Computed values

When a tantalum interstitial in monoclinic HfO2 (spin-polarized, total moment 0 μB at charge state +5 and 1 μB at charge state +4) is calculated with DFT (r2SCAN) (remark: the same atoms are lower as another defect; an unsure charge correction; such values missed their lab check), the lattice relaxation energy in charge state +5, starting from the relaxed structure of charge state +4 is 0.87 eV, the HR factor, q = +5, starting at the q = +4 geometry is 21, the effective phonon energy at charge +5, +5/+4 configuration coordinate is 34 meV, the lattice relaxation energy in charge state +4, starting from the relaxed structure of charge state +5 is 0.90 eV, the HR factor, q = +4, starting at the q = +5 geometry is 21 and the effective phonon energy at charge +4, +5/+4 configuration coordinate is 35 meV.